Simulation summary

crystal & space group & method & alloy formation enthalpy from the Pm-3m parent compounds TiIr$_3$ and TiRh$_3$ [meV atom⁻¹] \\
\hline
IrRh$_2$Ti & P4/mmm & PET-MAD-S 1.6 (machine-learned potential) & -5.820 \\